Calculated properties

* Co2Pd3Si10 in I4/mmm, -0.8% biaxial strain in the (001) plane: PBEsol volume 14.3 Å³/atom